First-principles data

Compound	Symmetry	Case	Method	Remark	E_bind for the most energetically favourable geometry found (positive if bound) [eV]
Cu	No. 225	pair of substitutional manganese (replacing copper) and interstitial carbon atoms, supercell with 108 lattice sites	RPBE on rescaled r²SCAN geometries	not checked against measurements	0.550